Calculated properties

KGaGeBrCl5 (space group P1); PBEsol; total (electronic + ionic) dielectric constant: 14